DFT results

formula & system & method & remark & log₁₀ of the reaction probability per gas-surface collision at 300 °C, without blocking by the layer \\
\hline
bond-breaking step CH$_{3}$CH$_{2}$I* → CH$_{3}$CHI* + H* on fluorine-precovered rhodium (111), 9.9 F nm⁻² & 1.01 nm² cell & harmonic transition-state theory on RPBE//rev-vdW-DF2 & any barrier to entering the layer is left out & -10.0 \\
reaction Ru(C6H6)(chd)* → Ru(chd)* + C6H6* on Ru(0001) precovered with 7.5 CO per nm² & 1.59 nm² cell, chd: 1,3-cyclohexadiene & harmonic transition-state theory on rev-vdW-DF2 & this method missed its lab check on clean surfaces' barriers; the path may rise further; any barrier to entering the layer is left out; only an estimate, as no saddle converged; may be too fast, as any rise to the separated fragments isn't counted & 0.0 \\
reaction MoO2(acac)2* → MoO(acac)2* + O* on Mo(110) precovered with 9.1 NH per nm² & 1.75 nm² cell, acac: acetylacetonate & harmonic transition-state theory on optB88-vdW//rev-vdW-DF2 & the same calculation in rev-vdW-DF2 missed its lab check on clean surfaces' barriers; the layer has a lower arrangement that the search missed; the barrier may be too high, as the path starts above the reactants' lowest state; the layer rearranges into a higher form than its reference, and a lower one may exist; any barrier to entering the layer is left out; may be too fast, as any rise to the separated fragments isn't counted & 0.0 \\
decomposition of surface-bound NH$_{3}$ to surface-bound NH$_{2}$ and H on Ir(211) with 1.8 coadsorbed CH$_{2}$CHCH$_{2}$ per nm² & 1.09 nm² cell & harmonic transition-state theory on RPBE//rev-vdW-DF2 & any barrier to entering the layer is left out & -5.3 \\